Simulation summary

At the r2SCAN meta-GGA level, Sc5Ni4In [P4/mmm] shows an indium 5p occupation number per atom of 2.5 and a centroid of the occupied In 5p PDOS (E_F = 0) of -2.55 eV.
At the r2SCAN meta-GGA level, orthorhombic Ba2RhZn3 [Fmmm] shows an average atomic basin volume of barium from Bader analysis of 28.7 Å3, an average atomic basin volume of rhodium from Bader analysis of 30.1 Å3 and an average atomic basin volume of zinc from Bader analysis of 24.5 Å3.
According to r²SCAN+rVV10, triclinic Rb2Sb2Se3S [P1] has a B of 13.2 GPa.
At the r2SCAN meta-GGA level, tetragonal Ag6ZnSb [P4/mmm] shows a silver 4d occupation number per atom of 9.9, a centroid of the occupied Ag 4d PDOS (E_F = 0) of -4.97 eV, a zinc 3d occupation number per atom of 10, a centroid of the occupied Zn 3d PDOS (E_F = 0) of -7.66 eV, an antimony 5s occupation number per atom of 1.8 and a centroid of the occupied Sb 5s PDOS (E_F = 0) of -9.48 eV.
According to r2SCAN meta-GGA, rhombohedral VW2Mo2 [R-3m] has a modulus of elasticity in shear of 126 GPa, a tensile modulus of 328 GPa, a Poisson ratio of 0.30, a calculated density of 13.3 g cm⁻³, a B of 277 GPa and a Ranganathan–Ostoja-Starzewski anisotropy index of 0.20.
According to r²SCAN+rVV10 shifted to the HSE06 gap, rhombohedral K4HgBi2 [R-3m] has a refractive index perpendicular to the c axis at 589 nm of 2.55 and an index of refraction along c at a wavelength of 589 nm of 6.14.
According to r²SCAN+rVV10, orthorhombic Cs2HgBrCl3 [Immm] has an average atomic basin volume of cesium from Bader analysis of 39.4 Å3, an average atomic basin volume of mercury from Bader analysis of 19.4 Å3, an average atomic basin volume of bromine from Bader analysis of 33.1 Å3 and an average atomic basin volume of chlorine from Bader analysis of 34.8 Å3.
According to r2SCAN meta-GGA, triclinic Ag10Ge4O13 [P-1] has an energy separation ΔE to the next valence band of 0.00 eV.
According to r2SCAN meta-GGA, orthorhombic LaInO3 [Imma] has an energy above the hull (EAH) of 31 meV/atom, a cohesive energy of 5.74 eV/atom and a calculated density of 7.09 g cm⁻³.
At the r2SCAN meta-GGA level, CaTaO2N [Pmc21] shows an energy separation ΔE to the next valence band of 0.16 eV.
According to r2SCAN meta-GGA, hexagonal Sc2ZrO [P63/mmc] (remark: metallic, and in good metals electrons carry most of the heat) has a κ_e at 300 K (Wiedemann–Franz, PBEsol) of 10 W m⁻¹ K⁻¹, a K/G of 1.65, a speed of sound (longitudinal) of 6.38 km s⁻¹, a v_t of 3.69 km s⁻¹, an average sound speed v_avg of 4.09 km s⁻¹, a Θ_D of 470 K and a glass limit of κ_lat of 1.1 W m⁻¹ K⁻¹.
At the r²SCAN+rVV10 level, Sr2Rh3PdBi4 [P-4m2] shows an ε″ (interband, 3 eV) of 7.3 and an ε″ (interband, 5 eV) of 8.0.
At the r2SCAN meta-GGA level, orthorhombic Y4AgS2 [Cmcm] shows a stiffness coefficient c44 of 30.4 GPa, a stiffness coefficient c55 of 42.5 GPa and a stiffness coefficient c66 of 61.2 GPa.
According to r2SCAN meta-GGA, Na3Np2ZrS6 [C2/m] has a calculated SOC-corrected band gap of 0.00 eV.
According to r2SCAN meta-GGA, Y3Ni3Al8 [C2/m] has a mean net atomic charge of Y from Bader analysis of 1.53 e, a mean net atomic charge of Ni from Bader analysis of -2.45 e and a mean net atomic charge of Al from Bader analysis of 0.35 e.
According to r²SCAN+rVV10, Rb3TiBr7 [Cm] has a formation energy from the elements of -1.68 eV/atom.